formula, case, method, remark, result
SiH₃ on Mo(321), lateral cell area: 1.11 nm², optB88-vdW//rev-vdW-DF2, -, "ΔE_f per adsorbate at 0.9 nm^-2 vs. SiH₄(g) and H₂(g), mean -2.24 eV; ΔE_f per adsorbate at 2.7 nm^-2 vs. SiH₄(g) and H₂(g), mean -2.26 eV; ΔE_f per adsorbate at 7.2 nm^-2 vs. SiH₄(g) and H₂(g), mean -1.78 eV; ΔE_f per adsorbate at 8.1 nm^-2 vs. SiH₄(g) and H₂(g), mean -1.56 eV; ΔE_f per adsorbate at 10.8 nm^-2 vs. SiH₄(g) and H₂(g), mean -0.89 eV"
"slab model of the tetragonal HfO₂ (100) surface (P42/nmc, free-standing, 8 cation layers)", "indices referred to a 3.6 × 3.6 × 5.2 Å cell, 1 × (2 N substituting for 3 O) per 37 Å² surface cell on each side", r2SCAN+rVV10, not checked against measurements; it may have no barrier to the lower form; only metastable, ⟨d_bond⟩ in cation layer 1 from the surface (both faces averaged) 2.048 Å; ⟨d_bond⟩ in cation layer 2 from the surface (both faces averaged) 2.113 Å; ⟨d_bond⟩ in cation layer 3 from the surface (both faces averaged) 2.176 Å; ⟨d_bond⟩ in cation layer 4 from the surface (both faces averaged) 2.147 Å
a-InGaZnO₄ functionalized with OH at 6.9 groups/nm², "N atom (bonded to 2 C, and to Zn of the surface) of intact adsorbed pyridine, surface concentration Γ = 0.86 nm⁻²", r2SCAN ΔSCF on r2SCAN+rVV10 geometries, "not checked against measurements; one small patch, and a learned potential made the glass; the surface is metastable, as it has a lower form; a bond of the surface opens", core-level N 1s binding-energy shift (relative to N bonded to 2 C in gaseous pyridine) 0.08 eV; initial-state part of the N 1s shift (relative to N bonded to 2 C in gaseous pyridine) 1.47 eV; final-state (screening) part of the N 1s shift (relative to N bonded to 2 C in gaseous pyridine) -1.39 eV
amorphous InGaZnO_x (In/Ga/Zn molar ratio 1/1/2), "In atom (bonded to 5 O; to 6 O without the defect; 2.45 Å from the defect) at an O vacancy (charge 0; the missing O was bonded to 1 In, 1 Ga and 2 Zn; nearest metals Zn at 1.8 Å, Ga at 2.1 Å, In at 2.5 Å, Zn at 2.6 Å and Zn at 2.9 Å)", LAK on r2SCAN geometries, "such values missed their lab check, which had only other elements; a learned potential made the glass", ¹¹⁵In quadrupole coupling C_Q (eQV_zz/h) 236 MHz